Computed values

Formula  Space group  Case  Method  Remark  Result
V6C3B  R3  on the lattice of V6C3N  PBEsol+DMFT  -  calculated electronic band gap 0.0 eV
hexagonal AcCsSe₂  P6₃/mmc  -  DFT (r2SCAN)  -  bulk modulus B0 31 GPa
hexagonal neptunium trifluoride  P6₃/m  -  HISS  -  net spin moment 1.0 μ_B/atom
C20H28Br2O4  P21/c  at 4 GPa  optB88-vdW  -  calculated lowest direct band-gap energy E_dir 3.605 eV
TaB  Pnma  -  DFT (PBEsol)  -  Debye characteristic temperature from elastic data 585.3 K
monoclinic Ir₂CoSi₄  C2/m  in the unit cell of CoIr₂Ge₄  DFT (r2SCAN)  -  net spin moment 0.1 μ_B/atom
tetragonal HgPbS₂  P4/mmm  -  M06-SX  -  calculated electronic band gap 0.0 eV
Sc4SSeTe4  Cm  -  HSE06+D3(BJ)  doubtful  electron band mass 0.53 m_e